Task: estimate the DFT (r2SCAN) result for LiICl2 (space group P63/mmc).
Answer: hole effective mass (harmonic mean over directions) 0.926 m0 and median energy of optical excitations 6.450 eV

Task: estimate the DFT (PBEsol) result for Ni5Bi3In4 (space group P3m1).
Answer: V/N 19.8 Å^3/atom

Task: estimate the DFT (PBEsol) result for K5PtCuO2 (space group P4/mmm).
Answer: V/N 28.3 Å^3/atom

Q: What does evGW@r2SCAN give for KNaZnCdSbAs (space group P3m1)?
A: The calculated Eg (direct) is 0.907 eV and the median energy of optical excitations is 3.691 eV.

Task: estimate the HISS result for C3H3N7S3 (space group P-1) (4.5 GPa) (remark: doubtful).
Answer: hole effective mass (harmonic mean over directions) 1.989 m0

Q: What does hybrid DFT (HSE06) give for BaSi7P10 (space group P1)?
A: The longest P–neighbour distance in the first coordination sphere is 2.303 Å.

Q: What does SevenNet-l3i5 (machine-learned potential) give for YTiAu6 (space group Pmm2)?
A: The frequency of the lowest Γ-point optical mode (negative values denote imaginary frequencies) is 36.03 1/cm.

Task: estimate the DFT-LDA result for SrGeS2 (space group P4/mmm).
Answer: bulk modulus B0 64 GPa

Q: What does hybrid DFT (HSE06) give for cubic Ba2BiTaO6?
A: The conduction-band effective mass is 0.70 m0.

Task: estimate the hybrid DFT (HSE06) result for MgPbHg2Te4 (space group I-42m).
Answer: calculated bandgap energy 0.78 eV

Q: What does mTASK give for ordered Ga0.2Al0.8N (space group I4/m) (-4.5% strain along [100], no Poisson relaxation)?
A: The hole effective mass (harmonic mean over directions) is 0.589 m0.

Q: What does DFT (PBEsol) give for MoCu2B4 (space group Immm)?
A: The V/N is 8.8 Å^3/atom.